Computed values

PBEsol + Landauer transport gives Ru at the Σ3 (111)[1-10] symmetric tilt grain boundary (coherent twin) in fcc Ir (substituting for Ir, 5.21 solute atoms per nm²) (remark: the same calculation in r2SCAN missed its lab check on pure metals' clean boundaries; the solute hardly binds there; the solute's site lies off the boundary plane; may not be converged) an additional specific resistance due to the solute of 0.036 fΩ m², a resistance-area product of 0.132 fΩ m², an average probability of electron reflection of 20.2 % and a Landauer–Büttiker conductance per unit area of 1.528 ×10¹⁵ S/m².
PBEsol + Landauer transport gives P at the Σ5 (310)[001] symmetric tilt grain boundary in bcc W (interstitial, 1.26 solute atoms per nm²) (remark: the same calculation in r2SCAN missed its lab check on pure metals' clean boundaries; may not be converged) an additional specific resistance due to the solute of 0.040 fΩ m², a resistance-area product of 1.07 fΩ m², an average probability of electron reflection of 50.4 % and a Landauer–Büttiker conductance per unit area of 0.4716 ×10¹⁵ S/m².
PBEsol + Landauer transport gives the W impurity in the coherent twin boundary (Σ3 [1-10](111) symmetric tilt) of FCC Rh (substitutional (Rh replaced), solute loading 3.2 atoms per nm²) (remark: the same calculation in r2SCAN missed its lab check on pure metals' clean boundaries; may not be converged) an additional specific resistance due to the solute of 0.143 fΩ m², a resistance-area product of 0.221 fΩ m², an average probability of electron reflection of 32.7 % and a Landauer–Büttiker conductance per unit area of 1.482 ×10¹⁵ S/m².
r2SCAN + Landauer transport predicts that Al at the Σ19 (331)[1-10] symmetric tilt grain boundary in fcc Cu (substitutional (Cu replaced), solute loading 3.59 atoms per nm²) (remark: this method missed its lab check on pure metals' clean boundaries; may not be converged) has an additional specific resistance due to the solute of 0.081 fΩ m², a resistance-area product of 0.336 fΩ m², an average probability of electron reflection of 28.0 % and a Landauer–Büttiker conductance per unit area of 0.8325 ×10¹⁵ S/m².
PBEsol + Landauer transport predicts that zinc at the (110) twist boundary (Σ3) of bcc molybdenum (substitutional (Mo replaced), solute loading 1.19 atoms per nm²) (remark: the same calculation in r2SCAN missed its lab check on pure metals' clean boundaries; may not be converged) has an additional specific resistance due to the solute of 0.090 fΩ m², a resistance-area product of 0.831 fΩ m², an average probability of electron reflection of 49.9 % and a Landauer–Büttiker conductance per unit area of 0.6000 ×10¹⁵ S/m².
r2SCAN + Landauer transport predicts that phosphorus replacing aluminum at a Σ5 (210)[001] symmetrical tilt boundary in CsCl-structured RuAl (2.51 solutes per nm² of boundary) (remark: this method missed its lab check on pure metals' clean boundaries; may not be converged) has an additional specific resistance due to the solute of 0.49 fΩ m², a resistance-area product of 2.29 fΩ m², an average probability of electron reflection of 75.4 % and a Landauer–Büttiker conductance per unit area of 0.3288 ×10¹⁵ S/m².
LAK + Landauer transport gives P substituting for Co at the Σ9 (221)[1-10] symmetric tilt grain boundary in fluorite CoSi2 (0.79 solute atoms per nm²) (remark: the same calculation in r2SCAN missed its lab check on pure metals' clean boundaries; the solute hardly binds there; the solute's site lies off the boundary plane; may not be converged) an additional specific resistance due to the solute of 0.1 fΩ m², a resistance-area product of 2.16 fΩ m², an average probability of electron reflection of 63.5 % and a Landauer–Büttiker conductance per unit area of 0.2942 ×10¹⁵ S/m².
r2SCAN + Landauer transport gives substitutional Ti on the Al site of the Σ9(221)[1-10] symmetric tilt grain boundary in CsCl-type NiAl (4.06 solutes per nm² of boundary) (remark: this method missed its lab check on pure metals' clean boundaries; a lower structure may exist; may not be converged) an additional specific resistance due to the solute of 0.25 fΩ m², a resistance-area product of 1.36 fΩ m², an average probability of electron reflection of 59.1 % and a Landauer–Büttiker conductance per unit area of 0.4332 ×10¹⁵ S/m².